Computed values

an estimate of the branch point (r2SCAN+rVV10) predicts that tetragonal AsIZn2 in I-42d, tetragonal has a charge neutrality level above the VBM of 0.92 eV.

an estimate of the branch point (r2SCAN+rVV10) predicts that InGa2N3 in Cm has a charge neutrality level above the VBM of 1.47 eV.

an estimate of the branch point (r2SCAN) predicts that monoclinic Ga4O8Sn in C2/m, monoclinic has a charge neutrality level above the VBM of 3.09 eV.

an estimate of the branch point (r2SCAN+rVV10) gives orthorhombic ordered CdTe0.25Se0.75 in Pmm2, orthorhombic a charge neutrality level above the VBM of 0.98 eV.

an estimate of the branch point (r2SCAN) gives Zn4SeS3 in R3m a charge neutrality level above the VBM of 1.17 eV.

an estimate of the branch point (r2SCAN+rVV10) gives AlGeSe in R-3m a charge neutrality level above the VBM of -0.32 eV.

an estimate of the branch point (r2SCAN+rVV10) predicts that monoclinic ordered Ga0.75Al0.25N in Pm, monoclinic has a charge neutrality level above the VBM of 2.10 eV.

an estimate of the branch point (r2SCAN+rVV10) gives orthorhombic AlIn2N3 in Cmc2_1, orthorhombic a charge neutrality level above the VBM of 1.84 eV.

an estimate of the branch point (r2SCAN+rVV10) gives orthorhombic BaCdO2 in Pnma, orthorhombic a charge neutrality level above the VBM of 1.72 eV.

an estimate of the branch point (r2SCAN+rVV10) gives wurtzite CdTe in P63mc a charge neutrality level above the VBM of 0.85 eV.

an estimate of the branch point (r2SCAN+rVV10) predicts that monoclinic Mg2S3Zn in Cc, monoclinic has a charge neutrality level above the VBM of 2.15 eV.

an estimate of the branch point (r2SCAN+rVV10) gives SrP3 in C2/m a charge neutrality level above the VBM of -0.20 eV.

an estimate of the branch point (r2SCAN) predicts that 8H-SZn in P6_3mc, hexagonal has a charge neutrality level above the VBM of 1.54 eV.

an estimate of the branch point (r2SCAN) predicts that rhombohedral Ga3O7P in R3m, rhombohedral has a charge neutrality level above the VBM of 3.64 eV.

an estimate of the branch point (r2SCAN+rVV10) predicts that monoclinic ordered GeTe0.75Se0.25 in P2/c, monoclinic has a charge neutrality level above the VBM of -0.50 eV.

an estimate of the branch point (r2SCAN) gives monoclinic As4Ca5P4 in C2/m, monoclinic a charge neutrality level above the VBM of 0.64 eV.

an estimate of the branch point (r2SCAN) gives orthorhombic B2MgO4 in Pbcn, orthorhombic a charge neutrality level above the VBM of 3.42 eV.

an estimate of the branch point (r2SCAN+rVV10) gives monoclinic BaGeS3 in P2_1/c, monoclinic a charge neutrality level above the VBM of 1.51 eV.

an estimate of the branch point (r2SCAN) gives wurtzite AlN in P63mc a charge neutrality level above the VBM of 2.76 eV.

an estimate of the branch point (r2SCAN) predicts that monoclinic AsMg2P3Si2 in C2, monoclinic has a charge neutrality level above the VBM of 0.71 eV.

an estimate of the branch point (r2SCAN) gives TlSe-type InTe2Tl a charge neutrality level above the VBM of 0.48 eV.

an estimate of the branch point (r2SCAN) gives orthorhombic Ca2O3Sr in Immm, orthorhombic a charge neutrality level above the VBM of 2.67 eV.

an estimate of the branch point (r2SCAN) predicts that zinc-blende BeTe has a charge neutrality level above the VBM of 0.88 eV.

an estimate of the branch point (r2SCAN) gives SrGa2As2O7 in R32 a charge neutrality level above the VBM of 2.17 eV.

an estimate of the branch point (r2SCAN) gives orthorhombic Ga2GeO5 in Pnnm, orthorhombic a charge neutrality level above the VBM of 3.12 eV.

an estimate of the branch point (r2SCAN) gives monoclinic Ca2O8Sn3 in C2/m, monoclinic a charge neutrality level above the VBM of 3.05 eV.

an estimate of the branch point (r2SCAN) gives O4SiZn2-II a charge neutrality level above the VBM of 3.37 eV.

an estimate of the branch point (r2SCAN) predicts that monoclinic Ga2Mg3Se6 in C2, monoclinic has a charge neutrality level above the VBM of 1.35 eV.